Calculated properties

At the LAK level, TiNbAlC (space group P-3m1) shows a density of states within about 0.4 eV of the Fermi level of 0.312 states/eV per atom.
At the DFT (LDA) level, LaFe4P12 (space group Im-3) shows a density of states within about 0.4 eV of the Fermi level of 0.291 states/eV per atom.
At the DFT (PBEsol) level, orthorhombic CaMgSnPBr3 (space group Pmmm) shows a density of states within about 0.4 eV of the Fermi level of 0.118 states/eV per atom and a highest zone-centre vibration of the computed cell of 235.4 cm⁻¹.
At the DFT (PBEsol) level, a neutral aluminum vacancy defect (next to 8 Al and 4 Ti) in tetragonal TiTaAl6 (space group P4/mmm) (32-atom cell) shows a density of states within about 0.4 eV of the Fermi level of 0.420 states/eV per atom.
At the DFT (PBEsol) level, Hf2Zr2TaNbN6 (space group C2) shows a density of states within about 0.4 eV of the Fermi level of 0.335 states/eV per atom and an energy of mixing from HfZrNbN3 and HfZrTaN3 in the Imm2 structure of -2.489 meV/atom.
According to DFT (PBEsol), a neutral tin-on-titanium antisite defect in Heusler TiFe2Sn (32-atom cell) has a density of states within about 0.4 eV of the Fermi level of 0.524 states/eV per atom.
According to DFT (r2SCAN), manganese incorporated on the copper sublattice (next to 4 Cu and 8 Ni) in tetragonal Cu3Ni5 (space group I4/mmm) (16.7% Mn) (remark: doubtful) has a density of states within about 0.4 eV of the Fermi level of 0.913 states/eV per atom and a spin polarisation near the Fermi level of -58.75 %.
At the DFT (PBE) level, θ-CuGa2 (space group P4/mmm) shows a density of states within about 0.4 eV of the Fermi level of 0.238 states/eV per atom.